Simulation summary

Ti4GeC3 (space group P-43m)
functional: PBE
C11: 159.6 GPa
C12: 114.0 GPa
C44: -3.23 GPa